Q: What does HSE06+D3 give for Se₂PtS₆ (#12)?
A: The calculated energy gap is 1.1 eV.